DFT results

Q: What does r²SCAN+rVV10 give for PbCdBr4 (space group P2/c)?
A: The bulk elastic modulus is 27 GPa.

Task: estimate the r²SCAN result for manganese aluminum (space group P-1).
Answer: bulk elastic modulus 95 GPa

Q: What does r²SCAN+rVV10 give for Mg4CdTeSe4 (space group Imm2)?
A: The bulk elastic modulus is 48 GPa.

Task: estimate the r²SCAN result for Y2C2Te (space group C2/m).
Answer: bulk elastic modulus 79 GPa

Task: estimate the r²SCAN+rVV10 result for BiMg3Al5Te9 (space group Pm).
Answer: bulk elastic modulus 30 GPa

Q: What does r²SCAN give for kappa-Hf9W4S?
A: The bulk elastic modulus is 143 GPa.

Q: What does r²SCAN+rVV10 give for Li9Sr2Cu19 (space group P-3m1)?
A: The bulk elastic modulus is 38 GPa.

Q: What does r²SCAN+rVV10 give for calcium carbodiimide (space group P63/mmc)?
A: The bulk elastic modulus is 78 GPa.

Task: estimate the r²SCAN result for Tl2Mn2O7 (space group Fd-3m).
Answer: bulk elastic modulus 203 GPa

Q: What does r²SCAN+U give for La2WO6 (space group P212121)?
A: The bulk elastic modulus is 119 GPa.

Task: estimate the r²SCAN result for Cd6Zn(SH)S6Cl (space group Pmn21).
Answer: bulk elastic modulus 32 GPa

Q: What does r²SCAN give for Li2AgMn2SiTe6 (space group C2)?
A: The bulk elastic modulus is 32 GPa.

Task: estimate the r²SCAN+U result for AgVO4 (space group P-1).
Answer: bulk elastic modulus 106 GPa

Q: What does r²SCAN+U give for Ba7CuFe8As16O44 (space group P1)?
A: The bulk elastic modulus is 63 GPa.

Q: What does r²SCAN give for Fe2Pd7 (space group C2/m)?
A: The bulk elastic modulus is 184 GPa.

Q: What does r²SCAN give for BaAl2ZrO6 (space group C2/c)?
A: The bulk elastic modulus is 131 GPa.